Simulation summary

the first intermediate in the aqueous cleavage of the Si-Sb bond of SiH2(OH)-SbH2 (a cluster model of antimony-doped silicon) by water (helped by NH3), 3 further explicit waters, etchant at 1 mol/L, associative path; at this point: adduct by ωB97M-V/SMD//B3LYP-D4 -> Si-Sb Wiberg bond order (bond to the leaving group) 0.90, intrinsic atomic orbital charge on the central Si 0.91 e, intrinsic atomic orbital charge on the leaving Sb 0.04 e